Calculated properties

Within LC-ωPBE-D3(BJ)/SMD//B3LYP-D4, the aqueous oxidation of the Si-H bond of Si(OSiH3)(SiH3)2-H (a cluster model of silicon's native oxide) by peracetic acid with HF (3 further explicit waters, etchant at 1 mol/L, its parts already together, multistep oxidation) (remark: this method missed its lab check) is found to have a largest free energy barrier at 25 °C measured from the reactants or any preceding minimum of 119.6 kJ mol⁻¹ and a log10 of the per-bond transition state theory rate in s⁻¹ at 25 °C with 1 M preformed etchant complex of -8.2.
Within LC-ωPBE-D3(BJ)/SMD//B3LYP-D4, aqueous-phase rupture of the Si-H bond of the Si model SiH2(SiH3)-H by HF accompanied by H3O⁺ (3 further explicit waters, etchant at 1 mol/L, its parts already together, direct path with no adduct) (remark: this method missed its lab check) is found to have a largest free energy barrier at 25 °C measured from the reactants or any preceding minimum of 101.3 kJ mol⁻¹ and a log10 of the per-bond transition state theory rate in s⁻¹ at 25 °C with 1 M preformed etchant complex of -4.9.
V–O bond cleavage in VO(OH)2-OVO(OH)2 (a cluster model of V2O5) by HF2⁻ in aqueous solution (3 further explicit waters, etchant at 1 mol/L, an alternative to the lowest path found, a path on which the metal first binds the new group) was studied in ωB97M-V/SMD//B3LYP-D4 (remark: this method missed its lab check; the metal has fewer neighbors than in many solids, so may react far more easily than its film; the metal may hold too few waters; ωB97M-V's barriers on metals are below measured ones; forms with a further bridge, which can be much lower, were left out), where its largest free energy barrier at 25 °C measured from the reactants or any preceding minimum equals 28.6 kJ mol⁻¹.
the splitting of the silicon model compound Si(SiH3)(OH)2-SiH3 at the Si-Si bond by the F⁻ anion in water (4 further explicit waters, etchant at 1 mol/L, associative path) was studied in ωB97M-V/SMD//B3LYP-D4 (remark: this method missed its lab check), where its largest free energy barrier at 25 °C measured from the reactants or any preceding minimum equals 38.5 kJ mol⁻¹, its base-10 logarithm of the per-bond Eyring rate in s⁻¹ at 25 °C and an etchant concentration of 1 mol L⁻¹ equals 6.0 and its log10 of the dilute-limit bimolecular TST rate constant per bond in M⁻¹ s⁻¹ at 25 °C equals 6.0.
the aqueous etching reaction in which HF acts with HCl to split the Si–N bond of Si(OH)2F-NHSiH3 (a model cluster for Si3N4) (3 further explicit waters, etchant at 1 mol/L, its parts already together, associative path) was studied in DLPNO-CCSD(T)/CBS//B3LYP-D4 plus ωB97M-V/SMD solvation (remark: this method missed its lab check; ωB97M-V's Si-N barriers are far below those from measured etch rates), where its largest free energy barrier at 25 °C measured from the reactants or any preceding minimum equals 32.2 kJ mol⁻¹ and its log10 of the per-bond transition state theory rate in s⁻¹ at 25 °C with 1 M preformed etchant complex equals 7.1.
Within ωB97M-V/C-PCM//B3LYP-D4, the aqueous cleavage of the Sn-O bond of Sn(OH)3-OSn(OH)3 (a cluster model of SnO2) by F⁻ (6 further explicit waters, etchant at 1 mol/L, an alternative to the lowest path found, a path on which the metal first binds the new group) (remark: this method missed its lab check; rough, as a constrained structure stands in for a saddle; the metal has fewer neighbors than in many solids, so may react far more easily than its film; the metal may hold too few waters; ωB97M-V's barriers on metals are below measured ones; forms with a further bridge, which can be much lower, were left out) is found to have a largest free energy barrier at 25 °C measured from the reactants or any preceding minimum of 62.8 kJ mol⁻¹.
Within PBE0-D3(BJ)/SMD//B3LYP-D4, HF attack on the germanium model cluster Ge(GeH3)(OH)2-GeH3 with Ge–Ge bond rupture in aqueous solution (6 further explicit waters, etchant at 1 mol/L, an alternative to the lowest path found, direct path with no adduct) (remark: this method missed its lab check; ωB97M-V's barriers for Ge and SiGe are far above those from measured etch rates) is found to have a largest free energy barrier at 25 °C measured from the reactants or any preceding minimum of 129.5 kJ mol⁻¹.
Within LC-ωPBE-D3(BJ)/SMD//B3LYP-D4, the aqueous cleavage of the Si-O bond of SiF-O at a bridgehead of the cage Si(OSiH2O)3SiH (a cluster model of SiO2) by HF (3 further explicit waters, etchant at 1 mol/L, associative path) (remark: this method missed its lab check) is found to have a largest free energy barrier at 25 °C measured from the reactants or any preceding minimum of 57.5 kJ mol⁻¹ and a base-10 logarithm of the per-bond Eyring rate in s⁻¹ at 25 °C and an etchant concentration of 1 mol L⁻¹ of 2.7.
the aqueous cleavage of the Si-Si bond of SiH2(SiH3)-SiH3 (a cluster model of silicon) by HF (1 further explicit water, etchant at 1 mol/L, associative path) was studied in PBE0-D3(BJ)/SMD//B3LYP-D4 (remark: this method missed its lab check), where its largest free energy barrier at 25 °C measured from the reactants or any preceding minimum equals 155.2 kJ mol⁻¹ and its base-10 logarithm of the per-bond Eyring rate in s⁻¹ at 25 °C and an etchant concentration of 1 mol L⁻¹ equals -14.4.
the attack of HF2⁻ on SiF3-CH2Si(OH)3 (a cluster representing SiC or SiCO) with Si–C cleavage in water (3 further explicit waters, etchant at 1 mol/L, associative path) was studied in r2SCAN-D4/SMD//B3LYP-D4 (remark: this method missed its lab check), where its largest free energy barrier at 25 °C measured from the reactants or any preceding minimum equals 92.9 kJ mol⁻¹ and its base-10 logarithm of the per-bond Eyring rate in s⁻¹ at 25 °C and an etchant concentration of 1 mol L⁻¹ equals -3.5.
Within ωB97M-V/C-PCM//B3LYP-D4, the aqueous cleavage of the Si-O bond of Si(C(CH3)3)(CH3)2-OSiH3 (a cluster model of a silylated oxide or low-k film) by HF2⁻ (3 further explicit waters, etchant at 1 mol/L, direct path with no adduct) (remark: this method missed its lab check) is found to have a largest free energy barrier at 25 °C measured from the reactants or any preceding minimum of 113.2 kJ mol⁻¹ and a base-10 logarithm of the per-bond Eyring rate in s⁻¹ at 25 °C and an etchant concentration of 1 mol L⁻¹ of -7.0.
the aqueous cleavage of the Si-Si bond of SiH3-SiH3 (a cluster model of silicon) by HF (1 further explicit water, etchant at 1 mol/L, direct path with no adduct) was studied in ωB97M-V/SMD//B3LYP-D4 (remark: this method missed its lab check; a structure keeps a stray imaginary mode), where its largest free energy barrier at 25 °C measured from the reactants or any preceding minimum equals 146.4 kJ mol⁻¹, its base-10 logarithm of the per-bond Eyring rate in s⁻¹ at 25 °C and an etchant concentration of 1 mol L⁻¹ equals -12.8 and its log10 of the dilute-limit bimolecular TST rate constant per bond in M⁻¹ s⁻¹ at 25 °C equals -12.8.
the cleavage of the Ge–O bond by HCl in water for the Ge(OGeH3)2(OH)-OGeH3 cluster model of GeO2 (3 further explicit waters, etchant at 1 mol/L, its parts already together, associative path) was studied in ωB97M-V/SMD//B3LYP-D4 (remark: this method missed its lab check), where its largest free energy barrier at 25 °C measured from the reactants or any preceding minimum equals 23.2 kJ mol⁻¹ and its log10 of the per-bond transition state theory rate in s⁻¹ at 25 °C with 1 M preformed etchant complex equals 8.7.
the aqueous oxidation of the Si-H bond of Si(GeH3)2(SiH3)-H (a cluster model of SiGe) by H2O2 (3 further explicit waters, etchant at 1 mol/L, an alternative to the lowest path found, one-step oxidation) was studied in LC-ωPBE-D3(BJ)/SMD//B3LYP-D4 (remark: this method missed its lab check), where its largest free energy barrier at 25 °C measured from the reactants or any preceding minimum equals 167.9 kJ mol⁻¹.
the oxidation of the Si-Si bond in the silicon cluster model SiH(OH)2-SiH3 by H2O2 in aqueous solution (3 further explicit waters, etchant at 1 mol/L, a second alternative to the lowest path found, multistep oxidation) was studied in r2SCAN-D4/SMD//B3LYP-D4 (remark: this method missed its lab check), where its largest free energy barrier at 25 °C measured from the reactants or any preceding minimum equals 57.7 kJ mol⁻¹.
Within LC-ωPBE-D3(BJ)/SMD//B3LYP-D4, the aqueous cleavage of the Al-O bond of Al(OH)2(H2O)-OAl(OH)2(H2O) (a cluster model of Al2O3) by HO2⁻ (keeping its O-O bond) (3 further explicit waters, etchant at 1 mol/L, a path on which the metal first binds the new group) (remark: this method missed its lab check; the metal has fewer neighbors than in many solids, so may react far more easily than its film; the metal may hold too few waters; ωB97M-V's barriers on metals are below measured ones; forms with a further bridge, which can be much lower, were left out) is found to have a largest free energy barrier at 25 °C measured from the reactants or any preceding minimum of 43.7 kJ mol⁻¹ and a base-10 logarithm of the per-bond Eyring rate in s⁻¹ at 25 °C and an etchant concentration of 1 mol L⁻¹ of 5.1.
Within ωB97M-V/SMD//B3LYP-D4, the aqueous cleavage of the Si-O bond of Si(C(CH3)3)(CH3)2-OSiH3 (a cluster model of a silylated oxide or low-k film) by H3PO4 (3 further explicit waters, etchant at 1 mol/L, direct path with no adduct) (remark: this method missed its lab check) is found to have a largest free energy barrier at 25 °C measured from the reactants or any preceding minimum of 127.9 kJ mol⁻¹, a base-10 logarithm of the per-bond Eyring rate in s⁻¹ at 25 °C and an etchant concentration of 1 mol L⁻¹ of -9.6 and a log10 of the dilute-limit bimolecular TST rate constant per bond in M⁻¹ s⁻¹ at 25 °C of -9.6.
the aqueous oxidation of the Si-H bond of SiH(CH3)2-H (a cluster model of hydrogen-rich SiC or SiCO) by peracetic acid (3 further explicit waters, etchant at 1 mol/L, one-step oxidation) was studied in PBE0-D3(BJ)/SMD//B3LYP-D4 (remark: this method missed its lab check; B3LYP-D4 and ωB97M-V disagree, so the saddle may be misplaced), where its largest free energy barrier at 25 °C measured from the reactants or any preceding minimum equals 106.9 kJ mol⁻¹ and its base-10 logarithm of the per-bond Eyring rate in s⁻¹ at 25 °C and an etchant concentration of 1 mol L⁻¹ equals -5.9.
the aqueous cleavage of the Si-H bond of SiF3-H by HF with H3O⁺ (3 further explicit waters, etchant at 1 mol/L, its parts already together, an alternative to the lowest path found, associative path) was studied in ωB97M-V/SMD//B3LYP-D4 (remark: this method missed its lab check), where its largest free energy barrier at 25 °C measured from the reactants or any preceding minimum equals 73.3 kJ mol⁻¹.
the oxidation of a model Si(100) site by ClO⁻ in water (Si-Si bond of SiH(OH)-Si, edge of a Si10 cage with H caps) (3 further explicit waters, etchant at 1 mol/L, an alternative to the lowest path found, multistep oxidation) was studied in PBE0-D3(BJ)/SMD//B3LYP-D4 (remark: this method missed its lab check; only the oxidant's O transfer was searched, and its Cl transfer may be much faster), where its largest free energy barrier at 25 °C measured from the reactants or any preceding minimum equals 46.3 kJ mol⁻¹.
Within ωB97M-V/SMD//B3LYP-D4, aqueous-phase Ge–O bond cleavage by H2O in the Ge(OH)F2-OSiH3 model cluster for the oxide of SiGe (3 further explicit waters, in pure water, associative path) (remark: this method missed its lab check) is found to have a Δ‡G at 25 °C (greatest increase from the reactants or any preceding local minimum, counting those off the path) of 26.1 kJ mol⁻¹ and a base-10 logarithm of the per-bond Eyring rate (s⁻¹) in neat water at 25 °C of 8.2.
the aqueous cleavage of the Si-N bond of Si(OH)3-NHSi(OH)3 (a cluster model of silicon nitride) by OH⁻ with N(CH3)4⁺ (3 further explicit waters, etchant at 1 mol/L, its parts already together, associative path) was studied in ωB97M-V/SMD//B3LYP-D4 (remark: this method missed its lab check; ωB97M-V's Si-N barriers are far below those from measured etch rates), where its largest free energy barrier at 25 °C measured from the reactants or any preceding minimum equals 55.3 kJ mol⁻¹ and its log10 of the per-bond transition state theory rate in s⁻¹ at 25 °C with 1 M preformed etchant complex equals 3.1.
Within ωB97M-V/SMD//B3LYP-D4, the aqueous cleavage of the Ti-N bond of Ti(OH)3-NHTi(OH)3 (a cluster model of the oxidised surface of a nitride of Ti) by HF2⁻ (3 further explicit waters, etchant at 1 mol/L, a path on which the metal first binds the new group) (remark: this method missed its lab check; the metal has fewer neighbors than in many solids, so may react far more easily than its film; the metal may hold too few waters; ωB97M-V's barriers on metals are below measured ones; forms with a further bridge, which can be much lower, were left out) is found to have a largest free energy barrier at 25 °C measured from the reactants or any preceding minimum of 17.3 kJ mol⁻¹ and a base-10 logarithm of the per-bond Eyring rate in s⁻¹ at 25 °C and an etchant concentration of 1 mol L⁻¹ of 9.8.
the aqueous cleavage of the Si-H bond of Si-H on the dimer of a nine-atom cage cut from Si(100) and capped with H (a cluster model of silicon) by OH⁻ with N(CH3)4⁺ (3 further explicit waters, etchant at 1 mol/L, its parts already together, associative path) was studied in PBE0-D3(BJ)/SMD//B3LYP-D4 (remark: this method missed its lab check), where its largest free energy barrier at 25 °C measured from the reactants or any preceding minimum equals 59.5 kJ mol⁻¹ and its log10 of the per-bond transition state theory rate in s⁻¹ at 25 °C with 1 M preformed etchant complex equals 2.4.